Task: estimate the r2SCAN+rVV10 result for anatase TiO2 with 1 In for Ti and 1 F for O in 8 formula units (lowest arrangement found, stress-free, space group Cmm2) (remark: not checked against measurements).
Answer: average distance from Ti to its bonded neighbors 1.936 Å, minimum bond length around Ti 1.862 Å, effective coordination number (ECN) of titanium 5.8, maximum displacement d_max of Ti from its ideal site 0.23 Å, average distance from In to its bonded neighbors 2.140 Å and minimum bond length around In 2.041 Å

Q: What does r2SCAN+rVV10 give for anatase TiO2 with 1 Ba for Ti and 2 F for O in 8 formula units (lowest arrangement found, stress-free, space group P-42m) (remark: not checked against measurements)?
A: The average distance from Ti to its bonded neighbors is 1.925 Å, the effective coordination number (ECN) of titanium is 5.7, the average distance from Ba to its bonded neighbors is 2.594 Å and the effective coordination number (ECN) of barium is 6.